At the r2SCAN level, a pair made of Mg incorporated on the Al sublattice and N incorporated on the O sublattice in θ-Al₂O₃ (in its lowest form at each charge) (remark: the pair may not be bound; the supercell may bias an open shell's anisotropy; not checked against measurements) shows a slope of defect formation energy vs. (001) biaxial tensile strain, charge state -1, Fermi level at VBM of -199 meV/% and a dE^f/dε under [100] uniaxial tension, charge state -1, EF = EV of -47 meV/%.